First-principles data

Within r2SCAN+D3(BJ)-ATM, the (11-20) surface of Zr3VIn2C2 (space group P3m1) (4.9 Å film) is found to have a work function of 3.53 eV.
A neutral vacant O site (next to 1 Ca and 1 Sn) in Sn2CaBa3O9 (space group P-3m1, trigonal) (30-atom cell) was studied in DFT-r2SCAN, where its mean outward shift of the defect site's first shell of neighbours equals 0.111 Å and its largest shift of a host atom equals 0.353 Å.
A Ge atom occupying a Mn lattice site in AlB2-type manganese diboride (1 in 8) was studied in DFT-r2SCAN (remark: not the ground state), where its lattice constant a equals 2.995 Å, its lattice constant c equals 3.280 Å, its mean distance from the doped site to its 12 nearest neighbours equals 2.442 Å and its change in volume per atom equals 7.116 %.
Within MACE-MPA-0 (machine-learned potential), AlLa4SbSeS (space group P-1, triclinic) is found to have an elastic Debye temperature of 225.8 K.
Within r2SCAN+SOC, the (110) surface of BaSr4Ca (space group P4/mmm) (10.0 Å film) (remark: doubtful: the cells may differ in a second way, such as a distortion that only some of them made, so their differences needn't come from the stated change) is found to have a work function of 2.53 eV.
FeLiN(1 0 0) (space group Pmn21, orthorhombic) (4.3 Å film) was studied in DFT-PBEsol (remark: doubtful), where its surface energy equals 1.88 J/m2.
A neutral vacant Te site (site 3 of 3) in AlBa2Te4 (space group P21/m, monoclinic) (28-atom cell, from the pure elements) was studied in DFT (LDA) (remark: doubtful: it includes the strain energy of another functional's geometry), where its formation energy equals 1.17 eV.
TiHfSi(10-10) (space group P-62m, hexagonal) (18.0 Å film) was studied in DFT-HSE06 (remark: doubtful: it includes the strain energy of another functional's geometry), where its surface energy equals 2.62 J/m2.
Within r2SCAN+rVV10, Bi2PbTe2Se2 (space group P2/m, monoclinic) is found to have a mean distance from Te to its 3 nearest neighbours of 3.105 Å and a mean distance from Se to its 3 nearest neighbours of 3.000 Å.
Within PET-MAD-S 1.6 (machine-learned potential), Nb3Ti3GeSi2 (space group P-62m, hexagonal) is found to have a formation energy of -0.70 eV/atom.
A (11-20) surface slab of InCdTlBr6 (about 10 Å thick) was studied in DFT-HSE06, where its calculated smallest direct gap equals 3.813 eV.
The (11-20) surface of Fe5Co (space group P-3m1) (4.0 Å film) was studied in DFT-HSE06, where its work function equals 4.94 eV.